Calculated properties

formula  symmetry  case  theory  ΔE_sub [eV]
WV₈  I4/mmm, No. 139  vanadium-site niobium (14-fold site), on 1 of 24 sublattice sites  PBEsol  0.2